Q: What does r2SCAN+rVV10 with PBEsol's Born charges and ε∞ give for Mg-doped SrTiO₃ perovskite (1 Mg replacing Sr per 8 f.u.) (stress-free, space group Amm2, pseudocubic axes a ≤ b ≤ c, single domain at 0 K and fixed strain) (remark: this method missed its lab check; the cell is polar, so this may be a frozen ferroelectric's response; omits the quantum motion that keeps real SrTiO3 non-polar)?
A: The large-signal permittivity along a over ±1 MV/cm is 118, the induced polarization along the a axis at E = 1 MV/cm is 10.33 μC cm⁻² and the capacitive energy density at an a-axis electric field of 1 MV/cm is 4.53 J/cm³.

Q: What does PBEsol give for perovskite-type BiScO₃ (fully relaxed, space group R3c, pseudocubic a ≤ b ≤ c, single-domain response at constant strain, 0 K) (remark: not checked against measurements; the cell is polar, so this may be a frozen ferroelectric's response)?
A: The differential permittivity along c averaged over fields from −1 to +1 MV/cm is 42.2, the polarization change ΔP from 0 to 1 MV/cm along the stiffer of the ±c directions is 3.36 μC cm⁻², the energy-storage density W at E = 1 MV/cm (E ∥ c, stiffer polarity) is 1.60 J/cm³, the induced polarization P_ind at E = 1 MV/cm (along c, softer polarity) is 3.94 μC cm⁻² and the stored energy density W at E = 1 MV/cm (E ∥ c, softer sense) is 2.01 J/cm³.

Task: estimate the PBEsol result for TiO₂ (anatase, 16 f.u.) with Sr on 1 of the Ti sites and F on 2 of the O sites (stress-free P4̄m2 cell, most stable atomic arrangement found, axes from the ideal anatase lattice (a ≤ b), evaluated for a single domain at 0 K with strain clamped) (remark: the same calculation in r2SCAN+rVV10 missed its lab check).
Answer: large-signal ε_r (E ∥ b, ±1 MV/cm) 51.6, induced polarisation along the b axis at 1 MV/cm 4.48 μC cm⁻² and dielectric energy density at an applied field of 1 MV/cm in the b direction 2.23 J/cm³

Task: estimate the PBEsol result for perovskite CaTiO3 ((001) film at +3% biaxial strain, space group Pmn21, pseudocubic axes a ≤ b, single domain at 0 K and fixed strain) (remark: the same calculation in r2SCAN+rVV10 missed its lab check; the cell is polar, so this may be a frozen ferroelectric's response; r2SCAN+rVV10 overestimates undoped CaTiO3's permittivity).
Answer: secant permittivity along the film normal between ±1 MV/cm 58.2, out-of-plane polarization change ΔP_⊥ under an applied field of 1 MV/cm 5.06 μC cm⁻² and electrostatic energy density stored at 1 MV/cm along the film normal 2.50 J/cm³

Q: What does LDA give for perovskite-type CaTiO₃ with 1 Mg on the Ti sublattice and 1 vacancy on the O sublattice per 8 formula units (most stable configuration found, fully relaxed, P1 symmetry, pseudocubic a ≤ b ≤ c, clamped single-domain values at 0 K) (remark: the same calculation in r2SCAN+rVV10 missed its lab check; the cell is polar, so this may be a frozen ferroelectric's response; r2SCAN+rVV10 overestimates undoped CaTiO3's permittivity)?
A: The large-signal ε_r (E ∥ b, ±1 MV/cm) is 90.4, the b-axis induced polarization at E = 1 MV/cm (stiffer bias polarity) is 7.05 μC cm⁻², the energy storage density at 1 MV/cm along b, in the stiffer direction is 3.17 J/cm³, the electric-field-induced polarisation under 1 MV/cm in the more polarisable sense of the b axis is 8.78 μC cm⁻² and the dielectric energy density at 1 MV/cm applied in the more easily polarised sense of the b axis is 3.96 J/cm³.

Q: What does r2SCAN+rVV10 with PBEsol's Born charges and ε∞ give for anatase TiO2 with 4 Ge for Ti in 8 formula units (one quasi-random cell, stress-free, space group P2221, the ideal anatase cell's axes a ≤ b, single domain at 0 K and fixed strain) (remark: this method missed its lab check)?
A: The large-signal ε_r (E ∥ b, ±1 MV/cm) is 22.5, the induced polarisation along the b axis at 1 MV/cm is 1.90 μC cm⁻² and the dielectric energy density at an applied field of 1 MV/cm in the b direction is 0.95 J/cm³.

Q: What does PBEsol give for the 8-formula-unit perovskite SrTiO₃ cell containing 1 Al and 1 Nb in place of Ti atoms (most stable configuration found, fully relaxed, Pm symmetry, pseudocubic a ≤ b ≤ c, clamped single-domain values at 0 K) (remark: the same calculation in r2SCAN+rVV10 missed its lab check; the cell is polar, so this may be a frozen ferroelectric's response; omits the quantum motion that keeps real SrTiO3 non-polar)?
A: The differential permittivity along c averaged over fields from −1 to +1 MV/cm is 158, the P_c(E_c = 1 MV/cm) − P_c(0) for a field along c is 13.88 μC cm⁻² and the energy storage density at 1 MV/cm along c is 4.70 J/cm³.

Task: estimate the PBEsol result for rutile TiO₂ with 1 Mg_Ti and 1 V_O per 8-f.u. cell (lowest-energy configuration found, (101) film epitaxially strained to MoO₂, space group P1, ideal rutile axes, single domain at 0 K and constant strain) (remark: the same calculation in r2SCAN+rVV10 missed its lab check; for one orientation of the dopants; the cell is polar, so this may be a frozen ferroelectric's response; undoped rutile TiO2 comes out much too soft).
Answer: secant permittivity along the film normal between ±1 MV/cm 110, electric-field-induced polarisation at 1 MV/cm along the stiffer of the two film-normal directions 7.17 μC cm⁻² and dielectric energy storage density under 1 MV/cm perpendicular to the film for the stiffer field sign 3.29 J/cm³

Task: estimate the PBEsol result for rutile-type TiO₂ ((001) epilayer with 25% of the coherency strain for RuO₂, P42/mnm structure, axes of the rutile prototype with a ≤ b, monodomain at 0 K, mechanically clamped) (remark: the same calculation in r2SCAN+rVV10 missed its lab check; undoped rutile TiO2 comes out much too soft).
Answer: secant permittivity along the film normal between ±1 MV/cm 370, out-of-plane polarization change ΔP_⊥ under an applied field of 1 MV/cm 32.64 μC cm⁻² and electrostatic energy density stored at 1 MV/cm along the film normal 11.55 J/cm³

Q: What does r2SCAN+rVV10 with PBEsol's Born charges and ε∞ give for rutile TiO₂ with 1 Mg_Ti and 1 V_O per 8-f.u. cell (lowest-energy configuration found, (101) film epitaxially strained to IrO₂, space group P1, ideal rutile axes, single domain at 0 K and constant strain) (remark: this method missed its lab check; for one orientation of the dopants; undoped rutile TiO2 comes out much too soft)?
A: The secant permittivity along the film normal between ±1 MV/cm is 77.6, the electric-field-induced polarisation at 1 MV/cm along the stiffer of the two film-normal directions is 6.69 μC cm⁻² and the dielectric energy storage density under 1 MV/cm perpendicular to the film for the stiffer field sign is 3.27 J/cm³.

Q: What does LDA give for a rocksalt-structured SrO/BaO superlattice with (110) interfaces (1 and 1 cation planes in turn, stress-free, space group P4mm, pseudocubic axes a ≤ b, single domain at 0 K and fixed strain) (remark: not checked against measurements; functionals disagree on how polar it is; the cell is polar, so this may be a frozen ferroelectric's response)?
A: The mean out-of-plane relative permittivity over a field sweep of ±1 MV cm⁻¹ is 38.7, the polarization change ΔP_⊥ under 1 MV/cm applied normal to the layers is 3.34 μC cm⁻² and the stored energy density U at 1 MV/cm along the stacking direction is 1.66 J/cm³.

Task: estimate the r2SCAN+rVV10 with PBEsol's Born charges and ε∞ result for rutile-phase TiO₂ doped substitutionally with 1 Ca in place of Ti and interstitially with 2 H per 16 formula units (most stable of the configurations considered, sp. gr. P1, a ≤ b (ideal rutile axes), single domain at 0 K, cell fixed at its stress-free shape and volume) (remark: this method missed its lab check; the rutile cell can't hold a distortion that may lower it; undoped rutile TiO2 comes out much too soft).
Answer: differential permittivity along c averaged over fields from −1 to +1 MV/cm 153, polarization change ΔP from 0 to 1 MV/cm along the stiffer of the ±c directions 12.57 μC cm⁻², energy-storage density W at E = 1 MV/cm (E ∥ c, stiffer polarity) 6.04 J/cm³, induced polarization P_ind at E = 1 MV/cm (along c, softer polarity) 14.28 μC cm⁻² and stored energy density W at E = 1 MV/cm (E ∥ c, softer sense) 7.14 J/cm³

Task: estimate the PBEsol result for TiO₂ (anatase, 8 f.u.) with Al on 1 of the Ti sites and Cl on 1 of the O sites (most stable ordering identified (P1), optimized at zero stress, undistorted anatase axes labeled so that a ≤ b, single-domain state at 0 K and fixed strain) (remark: the same calculation in r2SCAN+rVV10 missed its lab check; the cell is polar, so this may be a frozen ferroelectric's response).
Answer: large-signal ε_r (E ∥ b, ±1 MV/cm) 61.0, b-axis induced polarization at E = 1 MV/cm (stiffer bias polarity) 4.67 μC cm⁻², energy storage density at 1 MV/cm along b, in the stiffer direction 2.20 J/cm³, electric-field-induced polarisation under 1 MV/cm in the more polarisable sense of the b axis 5.95 μC cm⁻² and dielectric energy density at 1 MV/cm applied in the more easily polarised sense of the b axis 3.08 J/cm³

Q: What does r2SCAN+rVV10 with PBEsol's Born charges and ε∞ give for (La, N) co-substituted perovskite CaTiO₃ (1 La on Ca sites and 1 N on O sites per 8 formula units) (most stable configuration found, fully relaxed, P1 symmetry, pseudocubic a ≤ b ≤ c, clamped single-domain values at 0 K) (remark: this method missed its lab check; functionals disagree on how polar it is; the cell is polar, so this may be a frozen ferroelectric's response; r2SCAN+rVV10 overestimates undoped CaTiO3's permittivity)?
A: The differential permittivity along c averaged over fields from −1 to +1 MV/cm is 164, the polarization change ΔP from 0 to 1 MV/cm along the stiffer of the ±c directions is 12.33 μC cm⁻², the energy-storage density W at E = 1 MV/cm (E ∥ c, stiffer polarity) is 5.02 J/cm³, the induced polarization P_ind at E = 1 MV/cm (along c, softer polarity) is 16.54 μC cm⁻² and the stored energy density W at E = 1 MV/cm (E ∥ c, softer sense) is 4.43 J/cm³.

Task: estimate the LDA result for a rutile (100) TiO₂/HfO₂ SL (2 and 2 cation planes in turn, stress-free, space group Pc, the ideal rutile cell's axes, single domain at 0 K and fixed strain) (remark: the same calculation in r2SCAN+rVV10 missed its lab check; the cell is polar, so this may be a frozen ferroelectric's response; undoped rutile TiO2 comes out much too soft).
Answer: mean out-of-plane relative permittivity over a field sweep of ±1 MV cm⁻¹ 37.6, polarization change ΔP_⊥ under 1 MV/cm applied normal to the layers 3.24 μC cm⁻² and stored energy density U at 1 MV/cm along the stacking direction 1.62 J/cm³

Q: What does r2SCAN+rVV10 with PBEsol's Born charges and ε∞ give for (La, Al) co-substituted perovskite SrTiO₃ (1 La on Sr sites and 1 Al on Ti sites per 4 formula units) (lowest arrangement found, (001) film clamped to the lattice of SrMoO3, space group P1, pseudocubic axes a ≤ b, single domain at 0 K and fixed strain) (remark: this method missed its lab check; for one orientation of the dopants; the cell is polar, so this may be a frozen ferroelectric's response; omits the quantum motion that keeps real SrTiO3 non-polar)?
A: The secant permittivity along the film normal between ±1 MV/cm is 47.8, the electric-field-induced polarisation at 1 MV/cm along the stiffer of the two film-normal directions is 4.13 μC cm⁻² and the dielectric energy storage density under 1 MV/cm perpendicular to the film for the stiffer field sign is 2.06 J/cm³.

Task: estimate the LDA result for rutile TiO2 with 2 Al for Ti and 1 O vacancy in 8 formula units (lowest arrangement found, (101) film at +2% biaxial strain, space group P1, the ideal rutile cell's axes, single domain at 0 K and fixed strain) (remark: the same calculation in r2SCAN+rVV10 missed its lab check; undoped rutile TiO2 comes out much too soft).
Answer: secant permittivity along the film normal between ±1 MV/cm 61.5, electric-field-induced polarisation at 1 MV/cm along the stiffer of the two film-normal directions 5.26 μC cm⁻² and dielectric energy storage density under 1 MV/cm perpendicular to the film for the stiffer field sign 2.57 J/cm³

Task: estimate the LDA result for rutile-type TiO₂ (fully strained epitaxial (101) film on WO₂, P1 phase, ideal rutile axes, monodomain, T = 0 K, fixed strain) (remark: the same calculation in r2SCAN+rVV10 missed its lab check; undoped rutile TiO2 comes out much too soft).
Answer: secant permittivity along the film normal between ±1 MV/cm 113, electric-field-induced polarisation at 1 MV/cm along the stiffer of the two film-normal directions 9.87 μC cm⁻² and dielectric energy storage density under 1 MV/cm perpendicular to the film for the stiffer field sign 4.94 J/cm³

Q: What does LDA give for SrTiO₃ (perovskite, 4 f.u.) with Y-for-Ti substitution (×1) and interstitial H (×1) (most stable configuration found, fully relaxed, P1 symmetry, pseudocubic a ≤ b ≤ c, clamped single-domain values at 0 K) (remark: the same calculation in r2SCAN+rVV10 missed its lab check; the cell is polar, so this may be a frozen ferroelectric's response; omits the quantum motion that keeps real SrTiO3 non-polar)?
A: The large-signal permittivity along a over ±1 MV/cm is 71.1, the field-induced polarization along a at 1 MV/cm (stiffer sense) is 5.72 μC cm⁻², the stored energy density ∫E dP from 0 to 1 MV/cm along a, in the stiffer sense is 2.74 J/cm³, the field-induced polarization along a at 1 MV/cm (softer sense) is 6.70 μC cm⁻² and the stored energy density ∫E dP from 0 to 1 MV/cm along a, in the softer sense is 3.34 J/cm³.

Q: What does r2SCAN+rVV10 with PBEsol's Born charges and ε∞ give for Mg-doped, O-deficient anatase TiO₂ (2 Mg_Ti + 2 V_O in 8 f.u.) (most stable ordering identified (P21), optimized at zero stress, undistorted anatase axes labeled so that a ≤ b, single-domain state at 0 K and fixed strain) (remark: this method missed its lab check; the anatase cell is probably only metastable; the anatase cell is partly reconstructed)?
A: The differential permittivity along c averaged over fields from −1 to +1 MV/cm is 22.4, the polarization change ΔP from 0 to 1 MV/cm along the stiffer of the ±c directions is 1.89 μC cm⁻², the energy-storage density W at E = 1 MV/cm (E ∥ c, stiffer polarity) is 0.94 J/cm³, the induced polarization P_ind at E = 1 MV/cm (along c, softer polarity) is 1.90 μC cm⁻² and the stored energy density W at E = 1 MV/cm (E ∥ c, softer sense) is 0.95 J/cm³.

Task: estimate the PBEsol result for perovskite SrTiO3 with 5 Ba for Sr in 8 formula units (one quasi-random cell, stress-free, space group Cm, pseudocubic axes a ≤ b ≤ c, single domain at 0 K and fixed strain) (remark: the same calculation in r2SCAN+rVV10 missed its lab check; seems to include a switch that may be irreversible; the cell is polar, so this may be a frozen ferroelectric's response; omits the quantum motion that keeps real SrTiO3 non-polar).
Answer: large-signal permittivity along a over ±1 MV/cm 271, field-induced polarization along a at 1 MV/cm (stiffer sense) 6.09 μC cm⁻², stored energy density ∫E dP from 0 to 1 MV/cm along a, in the stiffer sense 2.76 J/cm³, field-induced polarization along a at 1 MV/cm (softer sense) 41.66 μC cm⁻² and stored energy density ∫E dP from 0 to 1 MV/cm along a, in the softer sense 4.53 J/cm³

Q: What does LDA give for perovskite SrTiO3 ((111) film at +2% biaxial strain, space group P1, pseudocubic axes a ≤ b ≤ c, single domain at 0 K and fixed strain) (remark: the same calculation in r2SCAN+rVV10 missed its lab check; functionals give different space groups; seems to include a switch that may be irreversible; the cell is polar, so this may be a frozen ferroelectric's response; omits the quantum motion that keeps real SrTiO3 non-polar)?
A: The secant permittivity along the film normal between ±1 MV/cm is 328, the electric-field-induced polarisation at 1 MV/cm along the stiffer of the two film-normal directions is 23.78 μC cm⁻² and the dielectric energy storage density under 1 MV/cm perpendicular to the film for the stiffer field sign is 7.03 J/cm³.

Q: What does LDA give for the Ruddlesden–Popper (RP) compound Ca₃Ti₂O₇ ((001) film at +2% biaxial strain, space group Cmc21, the ideal Ruddlesden-Popper cell's axes a ≤ b, single domain at 0 K and fixed strain) (remark: the same calculation in r2SCAN+rVV10 missed its lab check; the cell is polar, so this may be a frozen ferroelectric's response)?
A: The secant permittivity along the film normal between ±1 MV/cm is 22.0, the out-of-plane polarization change ΔP_⊥ under an applied field of 1 MV/cm is 1.86 μC cm⁻² and the electrostatic energy density stored at 1 MV/cm along the film normal is 0.92 J/cm³.

Task: estimate the PBEsol result for Sr-deficient SrHfO₃ perovskite (1 Sr vacancy and 2 H on interstitial sites per 8 f.u.) (most stable configuration found, fully relaxed, Pm symmetry, pseudocubic a ≤ b ≤ c, clamped single-domain values at 0 K) (remark: not checked against measurements).
Answer: large-signal permittivity along a over ±1 MV/cm 29.0, field-induced polarization along a at 1 MV/cm (stiffer sense) 2.44 μC cm⁻², stored energy density ∫E dP from 0 to 1 MV/cm along a, in the stiffer sense 1.21 J/cm³, field-induced polarization along a at 1 MV/cm (softer sense) 2.51 μC cm⁻² and stored energy density ∫E dP from 0 to 1 MV/cm along a, in the softer sense 1.26 J/cm³

Task: estimate the r2SCAN+rVV10 with PBEsol's Born charges and ε∞ result for rutile TiO2 with 2 Al for Ti and 1 O vacancy in 16 formula units (lowest arrangement found, (001) film at 0% biaxial strain, space group Fmm2, the ideal rutile cell's axes a ≤ b, single domain at 0 K and fixed strain) (remark: this method missed its lab check; functionals disagree on whether it's polar; the cell is polar, so this may be a frozen ferroelectric's response; undoped rutile TiO2 comes out much too soft).
Answer: secant permittivity along the film normal between ±1 MV/cm 218, out-of-plane polarization change ΔP_⊥ under an applied field of 1 MV/cm 19.20 μC cm⁻² and electrostatic energy density stored at 1 MV/cm along the film normal 6.53 J/cm³

Q: What does PBEsol give for a perovskite superlattice with SrTiO₃ and SrHfO₃ layered parallel to the (111) plane (1/3 cation-layer stacking, stress-free P21/c structure, a_pc ≤ b_pc ≤ c_pc, monodomain, fixed strain, T = 0 K) (remark: not checked against measurements; omits the quantum motion that keeps real SrTiO3 non-polar)?
A: The mean out-of-plane relative permittivity over a field sweep of ±1 MV cm⁻¹ is 40.3, the polarization change ΔP_⊥ under 1 MV/cm applied normal to the layers is 3.48 μC cm⁻² and the stored energy density U at 1 MV/cm along the stacking direction is 1.74 J/cm³.

Q: What does PBEsol give for anatase TiO2 with 1 Sc for Ti and 1 interstitial Li in 8 formula units (lowest arrangement found, stress-free, space group P1, the ideal anatase cell's axes a ≤ b, single domain at 0 K and fixed strain) (remark: the same calculation in r2SCAN+rVV10 missed its lab check; functionals give different space groups; seems to include a switch that may be irreversible; the cell is polar, so this may be a frozen ferroelectric's response)?
A: The large-signal ε_r (E ∥ b, ±1 MV/cm) is 113, the b-axis induced polarization at E = 1 MV/cm (stiffer bias polarity) is 6.77 μC cm⁻², the energy storage density at 1 MV/cm along b, in the stiffer direction is 3.11 J/cm³, the electric-field-induced polarisation under 1 MV/cm in the more polarisable sense of the b axis is 12.99 μC cm⁻² and the dielectric energy density at 1 MV/cm applied in the more easily polarised sense of the b axis is 3.15 J/cm³.

Task: estimate the r2SCAN+rVV10 with PBEsol's Born charges and ε∞ result for rutile TiO₂ with 1 Zn_Ti and 1 V_O per 8-f.u. cell (lowest-energy configuration found, relaxed at zero stress, space group Cm, ideal rutile axes a ≤ b, single domain, clamped, 0 K) (remark: this method missed its lab check; the cell is polar, so this may be a frozen ferroelectric's response; undoped rutile TiO2 comes out much too soft).
Answer: differential permittivity along c averaged over fields from −1 to +1 MV/cm 86.8, polarization change ΔP from 0 to 1 MV/cm along the stiffer of the ±c directions 7.32 μC cm⁻², energy-storage density W at E = 1 MV/cm (E ∥ c, stiffer polarity) 3.52 J/cm³, induced polarization P_ind at E = 1 MV/cm (along c, softer polarity) 7.87 μC cm⁻² and stored energy density W at E = 1 MV/cm (E ∥ c, softer sense) 3.83 J/cm³

Task: estimate the PBEsol result for the 8-formula-unit perovskite SrHfO₃ cell containing 1 Y and 1 Nb in place of Hf atoms (lowest arrangement found, stress-free, space group P-1, pseudocubic axes a ≤ b ≤ c, single domain at 0 K and fixed strain) (remark: not checked against measurements).
Answer: large-signal permittivity along a over ±1 MV/cm 49.7, induced polarization along the a axis at E = 1 MV/cm 4.31 μC cm⁻² and capacitive energy density at an a-axis electric field of 1 MV/cm 2.11 J/cm³

Task: estimate the LDA result for perovskite-type LaAlO₃ (stress-free, space group Imma, pseudocubic axes a ≤ b ≤ c, single domain at 0 K and fixed strain) (remark: not checked against measurements).
Answer: differential permittivity along c averaged over fields from −1 to +1 MV/cm 25.6, P_c(E_c = 1 MV/cm) − P_c(0) for a field along c 2.18 μC cm⁻² and energy storage density at 1 MV/cm along c 1.09 J/cm³

Q: What does r2SCAN+rVV10 with PBEsol's Born charges and ε∞ give for SrTiO₃ (perovskite, 4 f.u.) with Al-for-Ti substitution (×1) and interstitial H (×1) (most stable configuration found, fully relaxed, P1 symmetry, pseudocubic a ≤ b ≤ c, clamped single-domain values at 0 K) (remark: this method missed its lab check; seems to include a switch that may be irreversible; the cell is polar, so this may be a frozen ferroelectric's response; omits the quantum motion that keeps real SrTiO3 non-polar)?
A: The large-signal ε_r (E ∥ b, ±1 MV/cm) is 127, the b-axis induced polarization at E = 1 MV/cm (stiffer bias polarity) is 8.78 μC cm⁻², the energy storage density at 1 MV/cm along b, in the stiffer direction is 3.25 J/cm³, the electric-field-induced polarisation under 1 MV/cm in the more polarisable sense of the b axis is 13.56 μC cm⁻² and the dielectric energy density at 1 MV/cm applied in the more easily polarised sense of the b axis is 3.75 J/cm³.

Q: What does PBEsol give for the 8-formula-unit perovskite CaTiO₃ cell containing 1 Y and 1 Nb in place of Ti atoms (most stable configuration found, fully relaxed, P1 symmetry, pseudocubic a ≤ b ≤ c, clamped single-domain values at 0 K) (remark: the same calculation in r2SCAN+rVV10 missed its lab check; seems to include a switch that may be irreversible; the cell is polar, so this may be a frozen ferroelectric's response; r2SCAN+rVV10 overestimates undoped CaTiO3's permittivity)?
A: The large-signal permittivity along a over ±1 MV/cm is 167, the field-induced polarization along a at 1 MV/cm (stiffer sense) is 8.16 μC cm⁻², the stored energy density ∫E dP from 0 to 1 MV/cm along a, in the stiffer sense is 3.32 J/cm³, the field-induced polarization along a at 1 MV/cm (softer sense) is 21.23 μC cm⁻² and the stored energy density ∫E dP from 0 to 1 MV/cm along a, in the softer sense is 9.35 J/cm³.